Simulation summary

Calculations on a Si dangling bond (backed by three Si, a model of the Pb1 centre) with added CH3 (charge 0; 0.5 Å into the amorphous SiO2 from the interface; nearest its centre are C at 0.1 Å, H at 1.1 Å and H at 1.1 Å) in a stack of SiO2 on Si(001) with PBEsol on HSE06 geometries (remark: atoms' shifts narrowly missed their lab check; one small model of the interface) yield an initial-state Si 2p binding-energy shift caused by the defect (one atom 4.0 Å from the defect's centre) of 0.03 eV, an initial-state O 1s binding-energy shift caused by the defect (one atom 4.0 Å from the defect's centre) of 0.02 eV, an initial-state Si 2p binding-energy shift caused by the defect (one atom 4.3 Å from the defect's centre) of 0.05 eV, an initial-state Si 2p binding-energy shift caused by the defect (one atom 4.5 Å from the defect's centre) of 0.03 eV and an initial-state O 1s binding-energy shift caused by the defect (mean over 2 atoms 4.6 Å from the defect's centre) of -0.03 eV. Calculations on interstitial H (charge +1; 0.4 Å into the amorphous SiO2 from the interface; nearest its centre are H at 0.0 Å, Si at 1.5 Å and O at 2.4 Å) in a stack of SiO2 on Si0.75Ge0.25(001) strained to Si with PBEsol on HSE06 geometries (remark: atoms' shifts narrowly missed their lab check; one small model of the interface; the alloy is an ordered stand-in; includes a wider rearrangement of the stack) yield an initial-state Si 2p binding-energy shift caused by the defect (one atom 3.0 Å from the defect's centre) of 0.88 eV, an initial-state Si 2p binding-energy shift caused by the defect (one atom 3.1 Å from the defect's centre) of 1.38 eV, an initial-state O 1s binding-energy shift caused by the defect (one atom 3.1 Å from the defect's centre) of 0.30 eV, an initial-state Si 2p binding-energy shift caused by the defect (mean over 2 atoms 3.2 Å from the defect's centre) of 0.33 eV, an initial-state Si 2p binding-energy shift caused by the defect (one atom 3.4 Å from the defect's centre) of 0.34 eV and an initial-state O 1s binding-energy shift caused by the defect (one atom 3.4 Å from the defect's centre) of 0.29 eV. With PBEsol on HSE06 geometries, we obtain for a Si dangling bond (backed by two Si and one Ge, a model of the Pb1 centre) (charge 0; spin moment 1 μB; 1.0 Å into the Si0.5Ge0.5 from the interface; nearest its centre are Si at 0.0 Å, Si at 2.3 Å and Si at 2.3 Å) in a stack of Si0.5Ge0.5(001)/SiO2 heterostructure with the Si0.5Ge0.5 epitaxially strained to Si (remark: atoms' shifts narrowly missed their lab check; one small model of the interface; the alloy is an ordered stand-in) an initial-state Si 2p binding-energy shift caused by the defect (one atom 4.0 Å from the defect's centre) of 0.00 eV and an initial-state Ge 2p binding-energy shift caused by the defect (one atom 4.0 Å from the defect's centre) of -0.01 eV. Calculations on interstitial Si (charge 0; 6.6 Å into the amorphous Si3N4 from the interface; nearest its centre are Si at 0.0 Å, N at 1.8 Å and N at 1.8 Å) in a stack of SiO2 on the Si3N4 substrate with PBEsol on HSE06 geometries (remark: atoms' shifts narrowly missed their lab check; one small model of the interface; includes a wider rearrangement of the stack; a bond of the stack has broken) yield an initial-state Si 2p binding-energy shift caused by the defect (one atom 2.9 Å from the defect's centre, the lower in value of 2 sorts there) of -0.54 eV, an initial-state Si 2p binding-energy shift caused by the defect (one atom 2.9 Å from the defect's centre, the higher in value of 2 sorts there) of -0.20 eV, an initial-state N 1s binding-energy shift caused by the defect (one atom 2.9 Å from the defect's centre, the lower in value of 2 sorts there) of -0.74 eV, an initial-state N 1s binding-energy shift caused by the defect (one atom 2.9 Å from the defect's centre, the higher in value of 2 sorts there) of 0.35 eV, an initial-state N 1s binding-energy shift caused by the defect (one atom 3.0 Å from the defect's centre) of -0.97 eV and an initial-state Si 2p binding-energy shift caused by the defect (one atom 3.0 Å from the defect's centre) of -0.54 eV. Calculations on interstitial H (charge +1; 7.8 Å into the Si from the Si/SiO2 interface at the channel's lower face; nearest its centre are H at 0.0 Å, Si at 1.6 Å and Si at 1.6 Å) in a stack of Hf0.5Zr0.5O2/SiO2 on Si(001) with PBEsol on HSE06 geometries (remark: atoms' shifts narrowly missed their lab check; one small model of the interface) yield an initial-state Si 2p binding-energy shift caused by the defect (mean over 2 atoms 1.6 Å from the defect's centre) of 0.84 eV, an initial-state Si 2p binding-energy shift caused by the defect (mean over 3 atoms 3.0 Å from the defect's centre) of 0.31 eV, an initial-state Si 2p binding-energy shift caused by the defect (mean over 3 atoms 3.1 Å from the defect's centre) of 0.32 eV, an initial-state Si 2p binding-energy shift caused by the defect (one atom 3.8 Å from the defect's centre) of 0.26 eV, an initial-state Si 2p binding-energy shift caused by the defect (mean over 3 atoms 3.9 Å from the defect's centre) of 0.25 eV and an initial-state Si 2p binding-energy shift caused by the defect (mean over 3 atoms 4.0 Å from the defect's centre) of 0.25 eV. With PBEsol on r2SCAN geometries, we obtain for F on O's site (2.0 Å into the amorphous SiO2 from the electrode's outer plane; nearest its centre are F at 0.0 Å, Si at 1.6 Å and Ti at 2.2 Å) in a stack of amorphous SiO2 between TiN(001) electrodes with 1.7 more O per nm² (remark: atoms' shifts narrowly missed their lab check; one small model of the interface) an initial-state Si 2p binding-energy shift caused by the defect (one atom 1.6 Å from the defect's centre) of 0.36 eV, an initial-state Ti 2p binding-energy shift caused by the defect (one atom 2.2 Å from the defect's centre) of 0.27 eV, an initial-state O 1s binding-energy shift caused by the defect (one atom 2.5 Å from the defect's centre, the lower in value of 2 sorts there) of 0.12 eV, an initial-state O 1s binding-energy shift caused by the defect (one atom 2.5 Å from the defect's centre, the higher in value of 2 sorts there) of 0.22 eV, an initial-state N 1s binding-energy shift caused by the defect (one atom 2.6 Å from the defect's centre) of -0.11 eV and an initial-state O 1s binding-energy shift caused by the defect (one atom 2.7 Å from the defect's centre, the lower in value of 2 sorts there) of -0.11 eV.